Calculated properties

DFT (PBE) run on (110) Si3C2Ge surface (C2221), 9.1 Å film finished: electron affinity = 4.07 eV